Ca2N [#166] by r2SCAN meta-GGA -> temperature coefficient of resistivity at 300 K 0.41 % per K, specific electrical resistance at 77 K 0.89 μΩ cm, electrical resistivity ρ at 300 K of a 8 nm wire oriented along the most favourable of the three axes 26 μΩ cm, current-weighted carrier mean free path ℓ (300 K) 34 nm, Drude scattering time τ at 300 K 63 fs, electronic part of the thermal conductivity at 300 K derived from the electrical resistivity via the W–F law 74 W/(m K)
GeSi3Ti2 [#20] by r2SCAN meta-GGA -> temperature coefficient of resistivity at 300 K 0.41 % per K, specific electrical resistance at 77 K 1.0 μΩ cm, electrical resistivity ρ at 300 K of a 8 nm wire oriented along the most favourable of the three axes 24 μΩ cm, current-weighted carrier mean free path ℓ (300 K) 11 nm, Drude scattering time τ at 300 K 14 fs, electronic part of the thermal conductivity at 300 K derived from the electrical resistivity via the W–F law 58 W/(m K)
Au2PdZn2 [#166] by PBEsol with spin–orbit coupling -> temperature coefficient of resistivity at 300 K 0.34 % per K, specific electrical resistance at 77 K 1.9 μΩ cm, electrical resistivity ρ at 300 K of a 8 nm wire oriented along the most favourable of the three axes 19 μΩ cm, current-weighted carrier mean free path ℓ (300 K) 15 nm, Drude scattering time τ at 300 K 13 fs, electronic part of the thermal conductivity at 300 K derived from the electrical resistivity via the W–F law 85 W/(m K)
IrSr2 [#225] by PBEsol with spin–orbit coupling -> temperature coefficient of resistivity at 300 K 0.34 % per K, specific electrical resistance at 77 K 8.4 μΩ cm, electrical resistivity ρ at 300 K of a 8 nm wire oriented along the most favourable of the three axes 49 μΩ cm, current-weighted carrier mean free path ℓ (300 K) 4.8 nm, Drude scattering time τ at 300 K 11 fs, electronic part of the thermal conductivity at 300 K derived from the electrical resistivity via the W–F law 19 W/(m K)